Computed values

DD-PBE0 on HSE06 geometries gives a defect pair of an interstitial F atom and an As-on-N substitution in α-GaN (charge 0, spin 1/2, about Cs symmetry, nucleus: Ga with 4 N at 1.93 to 1.95 Å, 4.5 Å from the atom with the most spin, mean of 2 alike) (remark: this charge is never the stable one; rough, as it's sensitive to the k-mesh; the isotropic part lacks core polarization) an isotropic ⁶⁹Ga hyperfine coupling a of -8.19 MHz and an axial ⁶⁹Ga hyperfine coupling b (A∥ = a + 2b) of 2.08 MHz.